rVV10 gives a neutral Se vacancy (next to 3 Hf) in Hf3TiS4Se4 [P-3m1] (36-atom cell, from the pure elements) a defect formation energy of 3.38 eV.